Relaxed structures from a DFT study of these cases:
- the reaction Al(SCH3)* + F* + CH3SH(g) → Al(SCH3)2* + HF(g) at a top Al atom (originally bonded to 3 F and 3 O) on fluorinated α-Al2O3(0001), with 10.2 F per nm²
- the reaction Al(SCH3)2* + F* → Al vacancy + AlF(SCH3)2(g) at a top Al atom (originally bonded to 3 F and 3 O) on fluorinated α-Al2O3(0001), with 10.2 F per nm²
- the reaction Al* + 3 F* → Al vacancy + AlF3(g) at a top Al atom (originally bonded to 3 F and 3 O) on fluorinated α-Al2O3(0001), with 10.2 F per nm²
- the reaction Al* + 3 F* + 2 CH3SH(g) → Al vacancy + AlF(SCH3)2(g) + 2 HF(g) at a top Al atom (originally bonded to 3 F and 3 O) on fluorinated α-Al2O3(0001), with 10.2 F per nm²
- a top Al atom (originally bonded to 3 F and 3 O) carrying 1 SCH3 (the surface has 1 F fewer) on fluorinated α-Al2O3(0001), with 10.2 F per nm²
- a top Al atom (originally bonded to 3 F and 3 O) carrying 2 SCH3 (the surface has 2 F fewer) on fluorinated α-Al2O3(0001), with 10.2 F per nm²

They can include metastable forms and reference structures, such as a clean host or a free molecule. Learned potentials proposed many of the starting structures, and made any amorphous part.

A slab (Al56C2F26H6O70S2), relaxed in r2SCAN+rVV10 with the first 42 atoms held:
162
Lattice="12.5758 0 0 -6.2879 10.891 0 0 0 30" pbc="T T F"
F 8.126 1.446 6.001
F 3.639 3.002 6.001
F -0.848 4.56 6
F 7.23 6.113 6.001
F 2.74 7.672 6
F -1.755 9.225 6
F 6.331 10.783 6
Al 0.031 0.167 7.603
Al 8.114 1.724 7.604
Al 3.624 3.28 7.603
Al -0.867 4.836 7.604
Al 7.217 6.391 7.604
Al 2.726 7.947 7.604
Al -1.766 9.503 7.603
F 8.436 0.029 8.319
F 3.944 1.584 8.319
F -0.547 3.14 8.318
F 7.538 4.697 8.318
F 3.046 6.253 8.318
F -1.445 7.808 8.318
F 6.639 9.364 8.318
O 11.106 0.622 8.385
O 1.325 1.072 8.357
O 6.614 2.178 8.385
O 9.409 2.628 8.357
O 2.123 3.734 8.385
O 4.918 4.184 8.357
O -2.368 5.29 8.385
O 0.427 5.74 8.357
O 5.716 6.846 8.385
O -4.065 7.295 8.357
O 1.225 8.402 8.385
O 4.02 8.852 8.357
O -3.267 9.957 8.384
O -0.472 10.407 8.357
Al 5.508 1.033 9.221
Al 1.017 2.589 9.221
Al 9.102 4.145 9.221
Al 4.61 5.701 9.221
Al 0.118 7.257 9.221
Al -4.372 8.813 9.221
Al 3.712 10.369 9.221
Al 2.672 0.477 9.541
Al 10.747 2.032 9.536
Al 1.764 5.133 9.549
Al -2.728 6.692 9.54
Al 5.359 8.245 9.536
Al 0.867 9.808 9.539
Al 6.252 3.582 9.55
O 4.299 0.108 10.474
O 6.816 0.522 10.498
O 9.612 0.903 10.467
O -0.202 1.672 10.46
O 2.326 2.083 10.491
O 5.126 2.453 10.483
O 7.88 3.225 10.466
O 10.411 3.642 10.484
O 0.625 4.011 10.481
O 3.386 4.777 10.466
O 5.915 5.198 10.477
O 8.714 5.571 10.473
O -1.109 6.338 10.468
O 1.42 6.75 10.482
O 4.221 7.122 10.465
O 6.987 7.891 10.46
O -3.063 8.309 10.484
O -0.269 8.686 10.473
O 2.495 9.441 10.462
O 5.02 9.857 10.477
O -4.752 10.241 10.464
Al 0.022 0.018 11.26
Al 8.093 1.575 11.304
Al 3.609 3.126 11.327
Al -0.894 4.683 11.314
Al 7.189 6.229 11.302
Al 2.71 7.773 11.287
Al -1.78 9.349 11.285
Al 0.895 2.608 11.832
Al 8.947 4.175 11.824
Al 4.471 5.689 11.826
Al -0.015 7.24 11.817
Al -4.487 8.799 11.805
Al 3.585 10.348 11.789
Al 5.394 1.055 11.854
O 8.394 0.147 12.643
O 11.182 0.491 12.585
O 9.196 2.528 12.624
O 4.701 4.058 12.633
O 0.199 5.6 12.631
O 5.768 6.739 12.621
O 8.302 7.162 12.63
O 1.273 8.294 12.613
O 3.796 8.7 12.634
O 6.577 9.463 12.622
O -3.201 9.855 12.62
O 1.084 0.954 12.651
O 3.874 1.675 12.663
O 6.708 2.051 12.674
O -0.638 3.221 12.681
O 2.192 3.602 12.656
O 7.436 4.808 12.651
O -2.305 5.144 12.667
O 2.955 6.352 12.659
O -1.516 7.919 12.659
O -0.676 10.285 12.709
Al 10.758 2.068 13.448
Al 2.699 0.561 13.539
Al 5.434 8.319 13.548
Al 0.969 9.901 13.511
Al 1.805 5.195 13.64
Al -2.671 6.781 13.611
Al 6.299 3.673 13.671
Al 6.192 10.822 13.838
Al 8.067 1.629 13.934
Al 3.551 3.12 13.942
Al -0.963 4.66 13.934
Al 7.109 6.249 13.894
Al 2.586 7.767 13.872
Al -1.877 9.323 13.875
F 7.011 0.398 14.706
F 5.103 2.744 14.735
F 0.582 4.256 14.737
F 8.706 5.706 14.675
O 1.479 6.678 14.743
O 6.794 7.795 14.736
O -3.016 8.25 14.733
O 2.249 9.297 14.742
O 5.048 9.719 14.677
F -2.265 10.805 14.725
O 9.65 1.128 14.79
O -0.464 1.453 14.841
O 2.493 1.951 14.785
O 7.711 3.133 14.801
O 3.188 4.656 14.784
O 5.999 5.159 14.767
O -1.317 6.203 14.773
F 4.152 7.251 14.806
F -0.35 8.829 14.848
O 10.543 3.505 14.931
O -4.883 10.572 14.923
Al 3.542 10.292 15.329
Al -4.528 8.811 15.45
Al 4.482 5.561 15.51
Al -0.025 7.116 15.5
Al 1.151 1.391 15.661
Al 8.893 4.023 15.746
Al 10.831 1.996 16.116
H 1.525 4.181 16.83
F 9.48 2.752 16.961
F 8.545 5.054 16.995
F 4.379 5.837 17.127
F -0.002 7.252 17.136
F -4.512 8.97 17.096
H 5.845 9.423 17.208
S 10.203 0.018 17.451
S 0.253 2.206 17.568
C 1.034 3.867 17.745
H 0.247 4.568 18.014
C 5.226 9.775 18.025
H 4.734 8.929 18.501
H 1.754 3.787 18.555
H 5.836 10.305 18.752

A slab (Al56C2F26H6O70S2), relaxed in r2SCAN+rVV10 with the first 42 atoms held:
162
Lattice="12.5758 0 0 -6.2879 10.891 0 0 0 30" pbc="T T F"
F 8.126 1.446 6.001
F 3.639 3.002 6.001
F -0.848 4.56 6
F 7.23 6.113 6.001
F 2.74 7.672 6
F -1.755 9.225 6
F 6.331 10.783 6
Al 0.031 0.167 7.603
Al 8.114 1.724 7.604
Al 3.624 3.28 7.603
Al -0.867 4.836 7.604
Al 7.217 6.391 7.604
Al 2.726 7.947 7.604
Al -1.766 9.503 7.603
F 8.436 0.029 8.319
F 3.944 1.584 8.319
F -0.547 3.14 8.318
F 7.538 4.697 8.318
F 3.046 6.253 8.318
F -1.445 7.808 8.318
F 6.639 9.364 8.318
O 11.106 0.622 8.385
O 1.325 1.072 8.357
O 6.614 2.178 8.385
O 9.409 2.628 8.357
O 2.123 3.734 8.385
O 4.918 4.184 8.357
O -2.368 5.29 8.385
O 0.427 5.74 8.357
O 5.716 6.846 8.385
O -4.065 7.295 8.357
O 1.225 8.402 8.385
O 4.02 8.852 8.357
O -3.267 9.957 8.384
O -0.472 10.407 8.357
Al 5.508 1.033 9.221
Al 1.017 2.589 9.221
Al 9.102 4.145 9.221
Al 4.61 5.701 9.221
Al 0.118 7.257 9.221
Al -4.372 8.813 9.221
Al 3.712 10.369 9.221
Al 2.672 0.477 9.54
Al 10.747 2.033 9.536
Al 1.764 5.133 9.549
Al -2.728 6.692 9.54
Al 5.359 8.244 9.536
Al 0.867 9.807 9.54
Al 6.252 3.583 9.55
O 4.3 0.109 10.475
O 6.816 0.522 10.498
O 9.612 0.903 10.466
O -0.202 1.673 10.457
O 2.326 2.084 10.49
O 5.126 2.453 10.483
O 7.88 3.225 10.465
O 10.411 3.643 10.485
O 0.624 4.012 10.482
O 3.386 4.778 10.467
O 5.915 5.197 10.476
O 8.714 5.571 10.474
O -1.109 6.339 10.47
O 1.419 6.75 10.483
O 4.221 7.122 10.465
O 6.988 7.89 10.459
O -3.062 8.309 10.485
O -0.269 8.687 10.475
O 2.494 9.44 10.463
O 5.02 9.857 10.476
O -4.751 10.241 10.461
Al 0.024 0.018 11.254
Al 8.092 1.575 11.303
Al 3.609 3.125 11.328
Al -0.894 4.684 11.314
Al 7.188 6.229 11.302
Al 2.71 7.772 11.289
Al -1.78 9.351 11.288
Al 0.896 2.609 11.831
Al 8.948 4.177 11.824
Al 4.469 5.688 11.826
Al -0.016 7.242 11.819
Al -4.484 8.798 11.805
Al 3.586 10.348 11.788
Al 5.393 1.054 11.855
O 8.393 0.145 12.645
O 11.184 0.493 12.578
O 1.085 0.956 12.647
O 9.196 2.528 12.623
O 4.701 4.057 12.633
O 0.198 5.601 12.632
O 5.769 6.737 12.618
O 8.303 7.16 12.63
O 1.273 8.295 12.619
O 3.795 8.7 12.635
O 6.581 9.464 12.612
O -3.2 9.856 12.621
O 3.872 1.675 12.664
O 6.708 2.049 12.676
O -0.638 3.222 12.68
O 2.191 3.602 12.656
O 7.437 4.805 12.653
O -2.306 5.145 12.67
O 2.955 6.353 12.66
O -1.518 7.919 12.665
O -0.677 10.286 12.712
Al 10.759 2.066 13.442
Al 2.697 0.561 13.545
Al 5.442 8.32 13.541
Al 0.967 9.9 13.514
Al 1.804 5.195 13.641
Al -2.675 6.783 13.618
Al 6.298 3.671 13.671
Al 6.202 10.825 13.827
Al 8.07 1.627 13.93
Al 3.549 3.12 13.943
Al -0.964 4.662 13.934
Al 7.108 6.247 13.894
Al 2.589 7.766 13.877
Al -1.885 9.323 13.88
F 7.014 0.398 14.713
F 5.102 2.743 14.736
F 0.581 4.257 14.735
F 8.704 5.703 14.681
O 1.478 6.679 14.746
O 6.793 7.792 14.728
O -3.027 8.254 14.742
O 5.062 9.722 14.656
F -2.261 10.809 14.727
O 9.651 1.123 14.784
O -0.464 1.449 14.84
O 2.49 1.954 14.788
O 7.712 3.126 14.808
O 3.188 4.657 14.78
O 5.999 5.156 14.766
O -1.32 6.203 14.779
F 4.151 7.249 14.813
F -0.351 8.833 14.848
O 2.25 9.299 14.753
O 10.542 3.502 14.929
O -4.877 10.577 14.913
Al 3.562 10.284 15.312
Al 4.482 5.557 15.513
Al -0.026 7.12 15.499
Al -4.549 8.816 15.466
Al 1.15 1.389 15.67
Al 8.9 4.02 15.741
Al 10.834 1.988 16.109
H 1.695 4.115 16.828
F 9.495 2.739 16.968
F 8.563 5.035 17.005
F 4.371 5.78 17.135
F -0.003 7.287 17.133
F -4.561 9.001 17.106
S 4.178 10.788 17.406
H 8.139 0.669 17.56
S 0.259 2.249 17.563
C 1.033 3.922 17.666
H 0.235 4.66 17.695
C 8.882 0.279 18.251
H 1.587 3.942 18.6
H 2.246 10.241 18.695
H 9.081 1.016 19.024
